Calculated properties

Calculations on Zr2Hf2N3 in C2/m, #12 with r2SCAN yield a mean Bader basin volume (Hf) of 15.8 Å³, a mean Bader basin volume (Zr) of 13.3 Å³ and a mean Bader basin volume (N) of 12.2 Å³.